First-principles data

HSE06 run on (1 1 0) Rh₈Al surface (space group I4/mmm), 11.3 Å thick film finished: DOS near E_F (about ±0.2 eV) = 0.869 states/eV per atom
PBEsol run on (1 0 0) NpAsTe surface (space group P4/nmm), 10.1 Å thick film finished: DOS near E_F (about ±0.2 eV) = 2.545 states/eV per atom, spin polarization near the Fermi level = 94.59 %, largest local spin magnetic moment μ_spin = 3.605 μ_B
HSE12s run on (0001) Y₂Pd₆B surface (space group R3̄m), 9.3 Å thick film finished: DOS near E_F (about ±0.2 eV) = 0.402 states/eV per atom
HSE06 run on (1 0 0) Ni₈P surface (space group I4/mmm), 10.9 Å thick film (remark: doubtful: the cells may be in different spin or electronic states, so their differences needn't come from the stated change) finished: DOS near E_F (about ±0.2 eV) = 0.237 states/eV per atom, spin polarization near the Fermi level = 12.86 %, largest local spin magnetic moment μ_spin = 1.213 μ_B